Calculated properties

Calculations on monoclinic Br2HgI2Ti2 [C2/m, no. 12] with rVV10 (remark: doubtful: it includes the strain energy of another functional's geometry) yield a formation energy referenced to the C2/m phases of Ti2HgBr4 and Ti2HgI4 of -6.542 meV atom⁻¹.
Calculations on monoclinic Br3HgITi2 [Cm, no. 8] with revTPSS (remark: doubtful: it includes the strain energy of another functional's geometry) yield a formation energy referenced to the C2/m phases of Ti2HgBr4 and Ti2HgI4 of 7.311 meV atom⁻¹.